Simulation summary

| crystal | space group | functional | remark | net moment [μB/atom] |
|---|---|---|---|---|
| HfGeO4 | I41/amd | r2SCAN | - | 0.00 |
| YVO4 | I41/amd | r2SCAN | - | 0.00 |
| Sm2PtGe3 | #25 | r2SCAN | 4f moments left out | 0.00 |
| BaMg4Si3 | P4/mmm | r2SCAN | - | 0.00 |
| Ni3ZnB2 | C2/m | r2SCAN | - | 0.00 |
| TmAuSi | #187 | r2SCAN | 4f moments left out | 0.00 |
| spinel Y2MgSe4 | - | r2SCAN+rVV10 | - | 0.00 |
| PtAu2In2 | #164 | r2SCAN+rVV10 | - | 0.00 |